Relaxed structures from a DFT study of interstitial O at the Ga core of the 90° Shockley partial in GaSb (F-43m)

They can include metastable forms and reference structures, such as a clean host or a free molecule. Learned potentials proposed many of the starting structures, and made any amorphous part.

The defect in the dipole's cell (Ga288OSb288, charge +2), relaxed in r2SCAN:
577
Lattice="21.2393 -21.3152 0.0118 23.7565 21.3152 -0.032 0 0 17.3492" pbc="T T T"
Ga 24.586 -17.305 0.009
Sb 24.484 -14.651 0.003
Sb 16.971 -14.637 0.009
Ga 19.479 -13.749 0.011
Ga 26.947 -13.715 0.005
Sb 11.881 -11.106 0.021
Sb 19.442 -11.088 0.009
Sb 26.919 -11.076 -0.001
Ga 21.95 -10.206 0.005
Sb 29.427 -7.568 -0.007
Sb 21.984 -7.547 0.006
Ga 9.276 -6.707 0.02
Ga 16.984 -6.656 0.003
Ga 24.491 -6.657 0.001
Ga 31.917 -6.703 0.016
Sb 9.181 -4.053 0.03
Sb 31.964 -4.054 0.013
Sb 17.118 -3.993 -0.001
Sb 24.612 -3.997 -0.001
Ga 4.142 -3.109 0.013
Ga 19.67 -3.109 -0.002
Ga 27.123 -3.101 -0.009
Sb 20.032 -0.462 -0.004
Ga 1.238 0.453 0
Ga 15.313 0.738 -0.001
Sb 22.869 3.102 -0.007
Sb 38.349 3.062 0.001
Sb 8.273 3.19 -0.002
Sb 15.595 3.335 -0.011
Ga 25.392 4.005 -0.007
Ga 40.843 4.02 -0.015
Ga 18.077 4.102 -0.001
Sb 33.099 6.596 0.022
Sb 18.103 6.725 0.003
Sb 25.503 6.66 -0.004
Ga 28.024 7.532 0
Ga 35.628 7.514 -0.008
Ga 13.147 7.583 -0.009
Ga 20.585 7.587 -0.004
Sb 13.132 10.204 -0.006
Sb 20.588 10.228 0
Sb 28.054 10.193 -0.004
Ga 15.618 11.06 0.029
Ga 23.074 11.116 -0.009
Ga 30.57 11.062 0.011
Sb 30.528 13.726 -0.005
Sb 23.026 13.769 -0.013
Ga 18.056 14.578 -0.016
Ga 25.517 14.655 -0.015
Sb 25.405 17.313 -0.026
Ga 20.4 18.183 -0.021
Sb 3.797 -0.446 0.051
Ga 8.38 0.541 0.094
Ga 33.076 3.904 0.067
Sb 15.585 13.692 0.068
Ga 34.464 -3.264 0.185
Sb 34.981 -0.685 0.69
Ga 12.263 0.618 1.477
Sb 37.618 -0.657 1.912
Ga 13.171 -6.606 2.121
Sb 13.239 -3.923 2.07
Ga 15.848 -3.052 2.129
Sb 31.103 -0.502 2.12
Sb 23.74 -0.449 2.148
Ga 26.29 0.454 2.091
Ga 42.515 0.474 2.122
Sb 11.874 3.195 2.089
Ga 7.008 4.081 2.147
Ga 14.321 4.12 2.15
Ga 9.403 7.626 2.134
Sb 21.649 17.288 2.145
Ga 24.116 18.193 2.14
Sb 23.782 20.854 2.13
Sb 18.385 -18.191 2.173
Ga 20.873 -17.291 2.176
Sb 20.749 -14.64 2.173
Sb 28.183 -14.602 2.163
Ga 15.656 -13.798 2.18
Ga 23.239 -13.753 2.171
Sb 15.651 -11.111 2.177
Sb 23.199 -11.099 2.169
Sb 30.623 -11.072 2.16
Ga 33.128 -10.274 2.168
Ga 10.62 -10.192 2.198
Ga 18.174 -10.212 2.181
Ga 25.687 -10.202 2.171
Sb 33.114 -7.653 2.167
Sb 25.713 -7.552 2.168
Sb 10.627 -7.498 2.187
Sb 18.213 -7.539 2.188
Ga 20.741 -6.661 2.177
Ga 28.208 -6.677 2.16
Sb 5.438 -3.983 2.193
Sb 20.869 -3.998 2.183
Sb 28.302 -4.022 2.16
Ga 38.002 -3.27 2.164
Ga 30.796 -3.159 2.185
Ga 23.397 -3.097 2.166
Ga 7.942 -3.046 2.224
Sb 16.315 -0.408 2.169
Ga 18.846 0.453 2.158
Sb 4.583 3.106 2.168
Sb 19.17 3.104 2.171
Sb 26.644 3.1 2.15
Ga 36.934 3.856 2.163
Ga 21.668 4.002 2.167
Ga 29.213 3.959 2.158
Sb 29.297 6.632 2.161
Sb 36.885 6.564 2.154
Sb 14.359 6.74 2.172
Sb 21.774 6.657 2.166
Ga 31.841 7.49 2.205
Ga 16.856 7.561 2.173
Ga 24.271 7.559 2.165
Sb 16.857 10.193 2.19
Sb 24.306 10.218 2.164
Sb 31.865 10.183 2.178
Ga 19.335 11.088 2.169
Ga 26.81 11.106 2.163
Sb 19.29 13.733 2.167
Sb 26.779 13.769 2.159
Ga 21.763 14.635 2.157
Ga 29.285 14.664 2.167
Ga 35.589 -6.81 2.277
Ga 5.019 0.461 2.253
Sb 34.29 3.004 2.289
Sb 35.559 -4.182 2.374
Sb 7.592 -0.374 2.423
Ga 33.548 0.44 2.608
Sb 12.732 -0.41 3.95
Sb 41.222 -0.466 4.226
Ga 29.873 0.442 4.241
Ga 38.648 0.451 4.191
Sb 22.118 -18.202 4.345
Ga 24.588 -17.295 4.348
Sb 24.474 -14.65 4.342
Sb 16.968 -14.648 4.344
Ga 19.478 -13.76 4.341
Ga 26.946 -13.754 4.344
Sb 19.445 -11.099 4.343
Sb 26.902 -11.113 4.339
Ga 14.394 -10.175 4.341
Ga 21.953 -10.215 4.339
Ga 29.381 -10.239 4.334
Sb 21.987 -7.557 4.339
Sb 29.379 -7.613 4.334
Sb 14.412 -7.483 4.329
Ga 31.88 -6.847 4.335
Ga 24.491 -6.661 4.336
Ga 16.953 -6.608 4.347
Sb 31.881 -4.233 4.328
Sb 24.609 -4.006 4.331
Ga 4.097 -3.127 4.348
Ga 19.617 -3.083 4.341
Ga 27.115 -3.117 4.328
Ga 12.069 -3.004 4.265
Sb 3.711 -0.471 4.343
Sb 27.386 -0.462 4.302
Ga 1.214 0.461 4.32
Ga 22.52 0.454 4.336
Sb 15.466 3.124 4.303
Sb 22.878 3.101 4.332
Sb 38.319 3.095 4.315
Sb 8.206 3.236 4.329
Ga 17.957 4 4.333
Ga 25.405 4.002 4.321
Ga 40.84 4.007 4.304
Ga 10.659 4.146 4.276
Sb 18.047 6.648 4.342
Sb 25.521 6.665 4.326
Sb 10.658 6.763 4.273
Ga 20.537 7.537 4.331
Ga 35.63 7.495 4.336
Ga 13.14 7.605 4.337
Ga 28.043 7.553 4.324
Sb 13.125 10.225 4.341
Sb 20.563 10.186 4.332
Sb 28.088 10.227 4.325
Ga 23.049 11.089 4.332
Ga 30.61 11.13 4.335
Sb 23.006 13.744 4.327
Sb 30.615 13.821 4.326
Ga 18.054 14.597 4.344
Ga 25.494 14.632 4.323
Sb 25.372 17.288 4.313
Ga 20.406 18.199 4.308
Sb 11.884 -11.122 4.358
Ga 9.38 -6.517 4.356
Sb 39.215 -4.072 4.357
Sb 17.04 -3.93 4.355
Sb 9.401 -3.798 4.356
Sb 19.955 -0.434 4.381
Ga 15.193 0.472 4.391
Sb 30.438 3.056 4.355
Sb 33.093 6.583 4.405
Ga 15.625 11.037 4.366
Sb 15.604 13.661 4.405
Ga 34.29 -3.289 4.539
Ga 33.059 3.889 4.465
Ga 8.796 0.669 4.661
Sb 33.803 -0.697 5.063
Ga 11.077 0.65 5.71
Sb 31.155 -0.675 6.258
Sb 37.666 -0.506 6.426
Ga 42.461 0.456 6.408
Sb 11.826 3.14 6.389
Sb 23.758 20.858 6.44
Sb 18.354 -18.204 6.51
Ga 20.849 -17.304 6.511
Sb 20.734 -14.65 6.514
Sb 28.186 -14.605 6.52
Ga 23.227 -13.763 6.513
Ga 15.703 -13.74 6.515
Sb 15.672 -11.068 6.51
Sb 23.187 -11.11 6.512
Sb 30.631 -11.094 6.496
Ga 33.121 -10.251 6.522
Ga 10.622 -10.182 6.521
Ga 18.192 -10.192 6.507
Ga 25.676 -10.219 6.507
Sb 25.697 -7.573 6.507
Sb 33.11 -7.627 6.529
Sb 10.632 -7.484 6.52
Sb 18.223 -7.527 6.502
Ga 20.749 -6.654 6.503
Ga 28.191 -6.719 6.511
Ga 13.163 -6.56 6.512
Sb 28.256 -4.076 6.504
Sb 5.418 -4.017 6.501
Sb 20.871 -3.996 6.497
Sb 13.211 -3.865 6.521
Ga 30.743 -3.275 6.477
Ga 37.961 -3.17 6.505
Ga 7.908 -3.062 6.498
Ga 23.4 -3.099 6.497
Sb 23.732 -0.451 6.499
Sb 7.317 -0.442 6.546
Ga 4.839 0.46 6.524
Ga 26.249 0.473 6.484
Sb 4.586 3.118 6.502
Sb 19.137 3.091 6.507
Sb 26.622 3.114 6.5
Ga 14.307 4.02 6.479
Ga 21.649 3.989 6.496
Ga 29.173 3.999 6.493
Ga 37.042 3.986 6.524
Ga 7.025 4.079 6.514
Sb 21.763 6.648 6.5
Sb 14.337 6.663 6.489
Sb 29.284 6.662 6.503
Sb 36.953 6.653 6.502
Ga 16.826 7.529 6.512
Ga 24.267 7.543 6.495
Ga 31.82 7.535 6.539
Ga 9.422 7.591 6.459
Sb 16.845 10.168 6.532
Sb 24.301 10.202 6.496
Sb 31.86 10.215 6.512
Ga 19.328 11.057 6.502
Ga 26.806 11.087 6.494
Sb 19.294 13.701 6.498
Sb 26.77 13.749 6.488
Ga 21.757 14.636 6.493
Ga 29.274 14.638 6.487
Sb 21.645 17.294 6.483
Ga 24.113 18.198 6.48
Ga 35.596 -6.802 6.579
Sb 35.566 -4.174 6.645
Ga 15.809 -3.017 6.556
Ga 18.692 0.453 6.571
Sb 34.524 3.058 6.632
Sb 16.09 -0.359 6.725
Ga 35.24 0.486 6.941
Sb 11.076 -0.397 8.248
Ga 30.143 0.448 8.535
Ga 11.705 -2.997 8.591
Sb 27.559 -0.461 8.577
Sb 41.374 -0.471 8.619
Ga 38.894 0.433 8.55
Ga 8.592 0.461 8.65
Sb 8.268 3.122 8.646
Sb 30.48 3.089 8.631
Ga 10.683 4.105 8.562
Sb 10.653 6.724 8.62
Sb 25.391 17.299 8.648
Sb 22.112 -18.205 8.68
Ga 24.584 -17.3 8.675
Sb 16.971 -14.638 8.686
Sb 24.483 -14.648 8.68
Ga 19.478 -13.748 8.683
Ga 26.949 -13.717 8.676
Sb 11.882 -11.098 8.696
Sb 19.442 -11.087 8.68
Sb 26.92 -11.079 8.678
Ga 14.399 -10.178 8.682
Ga 21.949 -10.205 8.678
Ga 29.417 -10.227 8.676
Sb 29.43 -7.58 8.679
Sb 14.432 -7.492 8.671
Sb 21.983 -7.547 8.676
Ga 24.49 -6.657 8.674
Ga 31.916 -6.705 8.689
Ga 9.301 -6.641 8.687
Ga 16.978 -6.644 8.678
Sb 31.965 -4.056 8.687
Sb 39.203 -4.104 8.651
Sb 9.212 -3.974 8.676
Sb 17.099 -3.983 8.675
Sb 24.611 -3.998 8.667
Ga 4.128 -3.125 8.678
Ga 19.652 -3.106 8.675
Ga 27.122 -3.1 8.664
Sb 3.701 -0.471 8.7
Sb 20.005 -0.459 8.674
Ga 1.174 0.45 8.676
Ga 22.524 0.457 8.655
Sb 22.862 3.102 8.669
Sb 38.348 3.06 8.677
Sb 15.516 3.228 8.684
Ga 33.079 3.907 8.74
Ga 25.388 4.007 8.667
Ga 40.841 4.019 8.662
Ga 18.003 4.051 8.674
Sb 33.101 6.6 8.695
Sb 18.069 6.684 8.68
Sb 25.505 6.663 8.669
Ga 28.027 7.54 8.673
Ga 35.63 7.52 8.667
Ga 13.139 7.565 8.652
Ga 20.555 7.561 8.67
Sb 13.127 10.188 8.66
Sb 20.573 10.206 8.675
Sb 28.063 10.203 8.669
Ga 15.612 11.049 8.699
Ga 23.06 11.1 8.664
Ga 30.581 11.084 8.683
Sb 15.581 13.683 8.74
Sb 23.015 13.755 8.661
Sb 30.552 13.754 8.665
Ga 18.052 14.573 8.657
Ga 25.505 14.641 8.657
Ga 20.396 18.18 8.654
Ga 34.464 -3.265 8.859
Ga 14.98 0.659 9.014
Sb 34.982 -0.686 9.364
Ga 12.686 0.706 10.064
Sb 37.618 -0.66 10.589
Sb 13.201 -3.791 10.746
Sb 11.914 3.183 10.692
Sb 18.383 -18.193 10.849
Ga 20.869 -17.289 10.848
Sb 20.747 -14.638 10.847
Sb 28.19 -14.619 10.831
Ga 23.236 -13.75 10.843
Sb 23.197 -11.097 10.843
Sb 30.638 -11.132 10.841
Ga 33.124 -10.282 10.834
Ga 25.686 -10.201 10.845
Sb 33.11 -7.66 10.838
Sb 25.713 -7.551 10.842
Ga 20.742 -6.666 10.847
Ga 28.208 -6.676 10.836
Ga 13.161 -6.503 10.804
Sb 20.873 -4.004 10.847
Sb 28.302 -4.021 10.833
Ga 38 -3.274 10.839
Ga 23.401 -3.099 10.835
Ga 15.847 -3.045 10.822
Sb 7.491 -0.475 10.844
Sb 23.766 -0.453 10.796
Sb 31.101 -0.502 10.79
Ga 26.307 0.458 10.751
Ga 42.497 0.471 10.806
Sb 4.589 3.109 10.835
Sb 19.157 3.108 10.847
Sb 26.651 3.104 10.819
Ga 36.933 3.856 10.838
Ga 21.658 4.003 10.841
Ga 29.219 3.965 10.83
Ga 7.026 4.063 10.776
Ga 14.327 4.175 10.827
Sb 29.303 6.639 10.833
Sb 36.884 6.565 10.828
Sb 21.769 6.656 10.838
Sb 14.365 6.776 10.845
Ga 9.437 7.547 10.812
Ga 16.863 7.574 10.85
Ga 24.268 7.556 10.837
Sb 24.302 10.213 10.836
Ga 19.337 11.091 10.844
Ga 26.806 11.098 10.835
Sb 19.289 13.734 10.841
Sb 26.772 13.758 10.83
Ga 21.762 14.633 10.831
Ga 29.278 14.643 10.836
Sb 21.645 17.285 10.82
Ga 24.112 18.189 10.815
Sb 23.757 20.847 10.816
Ga 15.653 -13.794 10.854
Sb 15.648 -11.104 10.851
Ga 10.625 -10.167 10.867
Ga 18.174 -10.215 10.852
Sb 10.636 -7.465 10.854
Sb 18.214 -7.544 10.854
Ga 35.585 -6.816 10.949
Sb 5.423 -4.011 10.86
Ga 30.796 -3.159 10.858
Ga 7.942 -3.131 10.895
Sb 16.4 -0.433 10.92
Ga 4.929 0.457 10.852
Ga 18.902 0.459 10.877
Ga 31.846 7.5 10.877
Sb 16.86 10.201 10.862
Sb 31.871 10.196 10.85
Sb 35.557 -4.187 11.048
Sb 34.289 3.005 10.963
Ga 33.546 0.441 11.281
Sb 41.218 -0.467 12.912
Sb 12.457 -0.193 12.913
Ga 29.875 0.444 12.913
Ga 38.644 0.45 12.871
Ga 10.775 3.981 12.938
Sb 22.12 -18.201 13.015
Ga 24.59 -17.293 13.013
Sb 16.967 -14.651 13.015
Sb 24.473 -14.649 13.013
Ga 19.477 -13.76 13.015
Ga 26.948 -13.759 13.006
Sb 11.882 -11.114 13.026
Sb 19.445 -11.1 13.015
Sb 26.905 -11.117 13.009
Ga 29.389 -10.255 12.997
Ga 14.389 -10.158 13.008
Ga 21.952 -10.216 13.013
Sb 21.988 -7.558 13.011
Sb 29.381 -7.625 13.004
Sb 14.407 -7.459 12.99
Ga 31.88 -6.851 13.008
Ga 24.49 -6.659 13.009
Ga 16.962 -6.628 13.02
Ga 9.382 -6.52 13.029
Sb 31.879 -4.236 13.002
Sb 39.212 -4.074 13.033
Sb 17.06 -3.961 13.019
Sb 24.611 -4.004 13.002
Sb 9.429 -3.802 13.028
Ga 4.101 -3.143 13.018
Ga 19.638 -3.099 13.013
Ga 27.116 -3.11 12.999
Ga 12.08 -2.851 12.986
Sb 3.715 -0.484 12.995
Sb 20.082 -0.459 13.032
Sb 27.388 -0.457 12.972
Ga 15.086 0.446 13.024
Ga 1.213 0.461 12.99
Ga 22.608 0.455 12.999
Sb 15.448 3.117 12.975
Sb 22.893 3.107 12.997
Sb 30.44 3.058 13.028
Sb 38.317 3.094 12.99
Sb 8.235 3.272 13.003
Ga 17.943 3.996 13.011
Ga 25.415 4.008 12.991
Ga 40.838 4.005 12.977
Sb 10.676 6.646 12.972
Sb 18.049 6.649 13.016
Sb 25.526 6.67 12.997
Ga 20.539 7.536 13.006
Ga 35.63 7.5 13.007
Ga 13.126 7.606 13.006
Ga 28.048 7.556 12.997
Sb 13.111 10.226 13.014
Sb 20.565 10.187 13.006
Sb 28.09 10.228 12.998
Ga 15.618 11.031 13.039
Ga 23.05 11.089 13.005
Ga 30.612 11.13 13.01
Sb 23.006 13.744 13.001
Sb 30.615 13.819 12.998
Ga 18.051 14.595 13.018
Ga 25.494 14.629 12.995
Sb 25.372 17.285 12.987
Ga 20.404 18.198 12.984
Ga 8.177 0.682 13.064
Ga 33.059 3.892 13.138
Sb 33.094 6.587 13.077
Sb 15.599 13.657 13.079
Ga 34.288 -3.292 13.213
Sb 33.8 -0.698 13.736
Sb 31.152 -0.675 14.932
Sb 37.662 -0.507 15.104
Ga 42.477 0.457 15.086
Ga 14.39 4.146 15.147
Ga 9.432 7.572 15.123
Sb 23.784 20.865 15.126
Sb 18.357 -18.203 15.182
Ga 20.852 -17.304 15.184
Sb 20.735 -14.65 15.188
Sb 28.187 -14.597 15.189
Ga 23.228 -13.764 15.187
Ga 15.702 -13.744 15.183
Sb 15.673 -11.073 15.17
Sb 23.187 -11.11 15.186
Sb 30.635 -11.107 15.161
Ga 10.624 -10.184 15.195
Ga 18.194 -10.2 15.183
Ga 25.675 -10.22 15.176
Ga 33.12 -10.25 15.2
Sb 25.696 -7.572 15.179
Sb 33.108 -7.626 15.205
Sb 10.633 -7.487 15.195
Sb 18.23 -7.538 15.177
Ga 20.754 -6.662 15.179
Ga 28.189 -6.715 15.174
Ga 13.169 -6.561 15.188
Sb 28.253 -4.072 15.175
Sb 5.415 -4.022 15.182
Sb 20.885 -4.004 15.173
Sb 13.227 -3.861 15.185
Ga 30.742 -3.275 15.151
Ga 37.959 -3.171 15.181
Ga 7.934 -3.148 15.165
Ga 23.412 -3.1 15.173
Ga 15.848 -3.046 15.219
Sb 7.374 -0.491 15.242
Sb 23.763 -0.454 15.185
Sb 16.308 -0.405 15.2
Ga 4.858 0.462 15.157
Ga 18.849 0.459 15.177
Ga 26.27 0.475 15.165
Sb 4.585 3.118 15.17
Sb 19.169 3.109 15.17
Sb 26.627 3.117 15.173
Sb 11.928 3.263 15.201
Ga 21.673 4.001 15.163
Ga 29.176 4 15.167
Ga 37.04 3.986 15.197
Ga 7.017 4.088 15.209
Sb 21.776 6.658 15.172
Sb 29.285 6.662 15.177
Sb 36.951 6.653 15.174
Sb 14.373 6.758 15.162
Ga 24.277 7.549 15.167
Ga 31.821 7.534 15.214
Ga 16.867 7.577 15.184
Sb 16.863 10.205 15.207
Sb 24.306 10.207 15.17
Sb 31.86 10.214 15.188
Ga 19.346 11.079 15.175
Ga 26.81 11.088 15.168
Sb 19.304 13.718 15.172
Sb 26.769 13.75 15.162
Ga 21.767 14.648 15.167
Ga 29.275 14.629 15.161
Sb 21.653 17.303 15.158
Ga 24.122 18.204 15.155
Ga 35.595 -6.803 15.254
Sb 35.565 -4.174 15.32
Sb 34.521 3.058 15.307
Ga 35.236 0.487 15.615
Ga 12.269 0.688 15.621
Sb 10.716 -0.674 17.194
Ga 30.142 0.446 17.215
Ga 38.897 0.436 17.222
O 13.452 0.614 17.249
Ga 14.405 -10.207 17.347
Ga 29.411 -10.212 17.33
Sb 14.446 -7.529 17.327
Sb 39.206 -4.099 17.326
Ga 11.714 -3.191 17.31
Sb 27.558 -0.462 17.266
Sb 41.378 -0.468 17.293
Ga 22.543 0.457 17.335
Sb 30.477 3.087 17.308
Ga 10.698 4.18 17.33
Sb 10.646 6.784 17.319
Sb 22.115 -18.207 17.352
